DFT results

Formula	Case	Theory	Remark	Result
2H-WSe2	Li at an interstitial site	DD-RSH-CAM	a lower state may be missing; this method missed its lab check	highest stable charge q 1 e; lowest stable charge state 0.00 e
SiO2 on Si(001) (model 3)	added F atom (bonded to 1 Si at 1.60 Å; 2.0 Å into the amorphous SiO2 from the interface) at a regular Si-Si bond with added F (charge -1; 0.4 Å into the Si from the interface) in a stack	PBEsol ΔSCF on HSE06 geometries	atoms' shifts narrowly missed their lab check; one small model of the interface; the passivant doesn't stay bonded at the defect; the named bond stays whole, and another breaks	F 1s binding energy relative to the Si valence band maximum, calibrated to one experimental peak 685.70 eV